## Ba2Au4GaGe3 (P-4m2), neutral Ba vacancy, 30-atom cell, from the pure elements
PET-OMat-S (machine-learned potential) results
defect formation energy: 3.24 eV